DFT results

formula; system; theory; remark; ionization rate constant Kiz for Maxwellian electrons at Te = 2 eV [m³/s]; ionization rate constant Kiz for Maxwellian electrons at Te = 3 eV [m³/s]; ionization rate constant Kiz for Maxwellian electrons at Te = 5 eV [m³/s]; ionization rate constant Kiz for Maxwellian electrons at Te = 10 eV [m³/s]
gaseous 1,3-C4F6; name: hexafluoro-1,3-butadiene; binary-encounter-Bethe (BEB) theory on Hartree-Fock orbitals with an ωB97M-V threshold; "not checked against measurements; its ionization threshold is unsure"; 1.1e-16; 9.3e-16; 6.8e-15; 4.6e-14
gaseous Cu(acac)(NH3); name: (acetylacetonato)(ammine)copper; binary-encounter-Bethe (BEB) theory on Hartree-Fock orbitals with an ωB97M-V threshold; "not checked against measurements; its ionization threshold is unsure; Hartree-Fock's electronic state may differ from DFT's"; 9.4e-16; 5.1e-15; 2.6e-14; 1.3e-13
gaseous TaCl4(NEtMe); name: tetrachloro(ethylmethylamido)tantalum; binary-encounter-Bethe (BEB) theory on Hartree-Fock orbitals with an ωB97M-V threshold; "not checked against measurements; Hartree-Fock's electronic state may differ from DFT's"; 3.8e-16; 3.7e-15; 2.8e-14; 1.6e-13
gaseous FCN; name: cyanogen fluoride; binary-encounter-Bethe (BEB) theory on Hartree-Fock orbitals with an ωB97M-V threshold; not checked against measurements; 2.3e-17; 3e-16; 2.8e-15; 1.9e-14
gaseous TiH3(SH); name: trihydrido(sulfanyl)titanium; binary-encounter-Bethe (BEB) theory on Hartree-Fock orbitals with an ωB97M-V threshold; "not checked against measurements; Hartree-Fock's electronic state may differ from DFT's"; 2.1e-16; 1.9e-15; 1.3e-14; 6.6e-14
gaseous Ti(NEt2); name: (diethylamido)titanium; binary-encounter-Bethe (BEB) theory on Hartree-Fock orbitals with an ωB97M-V threshold; "not checked against measurements; its ionization threshold is unsure; Hartree-Fock's electronic state may differ from DFT's; a ground state's spin is unsure"; 2.6e-15; 1e-14; 4e-14; 1.5e-13
gaseous MoCl3(OEt); name: trichloro(ethoxo)molybdenum; binary-encounter-Bethe (BEB) theory on Hartree-Fock orbitals with an ωB97M-V threshold; "not checked against measurements; Hartree-Fock's electronic state may differ from DFT's"; 3e-16; 2.7e-15; 2.1e-14; 1.2e-13
gaseous PCl3; name: phosphorus trichloride; binary-encounter-Bethe (BEB) theory on Hartree-Fock orbitals with an ωB97M-V threshold; not checked against measurements; 2e-16; 1.9e-15; 1.4e-14; 8.1e-14
gaseous Sc(SiMe3)Cl2; name: dichloro(trimethylsilyl)scandium; binary-encounter-Bethe (BEB) theory on Hartree-Fock orbitals with an ωB97M-V threshold; "not checked against measurements; Hartree-Fock's electronic state may differ from DFT's"; 6.7e-16; 4.9e-15; 3.1e-14; 1.6e-13
gaseous SiH(OH); name: hydrido(hydroxo)silicon; binary-encounter-Bethe (BEB) theory on Hartree-Fock orbitals with an ωB97M-V threshold; not checked against measurements; 3.1e-16; 2e-15; 1e-14; 4.5e-14
gaseous ZnH(NH2); name: amidohydridozinc; binary-encounter-Bethe (BEB) theory on Hartree-Fock orbitals with an ωB97M-V threshold; not checked against measurements; 2.1e-16; 1.5e-15; 9e-15; 4.3e-14
gaseous Ru(allyl)(cod); name: (allyl)(1,5-cyclooctadiene)ruthenium; binary-encounter-Bethe (BEB) theory on Hartree-Fock orbitals with an ωB97M-V threshold; "not checked against measurements; Hartree-Fock's electronic state may differ from DFT's"; 1.5e-15; 9.1e-15; 5e-14; 2.4e-13